Simulation summary

| formula | symmetry | system | measured | theory | remark | result |
|---|---|---|---|---|---|---|
| LiGa2Ge2 | P3m1 | - | - | r2SCAN+rVV10 | - | atomic volume 19.3 Å³ per atom |
| arsenic trisulfide (As2S3) | P2_1, no. 4 | - | As2S3 (amorphous): optical gap = 2.32 eV (Tauc plot) | DD-r2SCANH with spin-orbit coupling | - | calculated band-gap energy 2.88 eV |
| SrPtN | P4/mmm, no. 123 | - | - | DFT (PBE) | - | ΔEf -0.67 eV/atom |
| ReAlGe | P4/nmm, no. 129 | - | - | r2SCAN meta-GGA | - | atomic volume 14.3 Å³ per atom |
| Pa3Co3Sb4 | I-43d, no. 220 | - | - | Slack's formula on r2SCAN's elastic constants | - | lattice thermal conductivity at 300 K from the Slack model 5.4 W/m·K |
| CuAg3Al8 | P4/mmm | - | - | r2SCAN+rVV10 | - | intraband plasma frequency maximised over crystal directions 8.40 eV; ħω_p,max − ħω_p,min 3.41 eV |
| NaBaC8 | P3m1, no. 156 | - | - | r2SCAN+rVV10 | - | ΔEf -0.01 eV/atom |
| Zr3TeSe | I4mm | - | - | r2SCAN meta-GGA | - | net spin moment 0.00 Bohr magnetons per atom |
| Te3I2 | C2/m, no. 12 | - | - | optB86b-vdW | - | atomic volume 37.3 Å³ per atom |
| LiTaMoO6 | P31c | gap: G0W0, wavelength: 285, thickness: 500 | - | r2SCAN with independent particles and G0W0's gap, where absorption reaches 1 per μm | by direct transitions alone, 0.05 eV above the indirect gap | threshold energy hν for an absorption coefficient of 1 per micron 3.73 eV |
| Sc(CN2)F | Pmmm, no. 47 | - | - | r2SCAN, on the structure from HSE06 | - | optical relative permittivity at the r²SCAN level 3.60 |
| zinc chloride (ZnCl2) | P3_121, no. 152 | - | - | r2SCAN meta-GGA | - | electronic part of the relative permittivity (εel) 3.03 |
| CaRhIr | Imma | - | - | r2SCAN+rVV10 | - | mass per unit volume 10.61 g cm⁻³; energy relative to competing phases 7 meV per atom; energy of cohesion 5.67 eV/atom; total density of states (TDOS) at EF 0.83 per eV per atom |
| Ca2GaSeBr5 | P3m1, no. 156 | - | - | r2SCAN+rVV10, averaged at 300 K | - | direction-averaged hole mass 3.69 m0 |
| CuScS2 | P3m1 | - | - | r2SCAN meta-GGA | - | smallest principal value of the conduction-band effective mass tensor 0.805 m0; electron effective mass in the heaviest direction 1.002 m0; electron density-of-states effective mass 2.227 m0; vertical energy gap from the conduction band edge to the next band up 1.68 eV; lowest hole effective mass in any crystal direction 0.778 m0; mh* along the heaviest direction 0.885 m0 |
| GaTh3Se3 | Pm-3m, no. 221 | - | - | r2SCAN+rVV10 | - | B 84 GPa; shear modulus G 40 GPa; modulus of elasticity 103 GPa |